First-principles data

When the cesium scandium tungsten oxide CsScW2O8 (#164) is calculated with r2SCAN+rVV10, the total magnetic moment per atom is 0.00 μ_B/atom.
We ran r2SCAN+D4 on TaCO4 (Cmmm) and found that its crystallographic density Dx is 4.69 g/cc and its decomposition energy (negative if stable) is 70 meV/atom.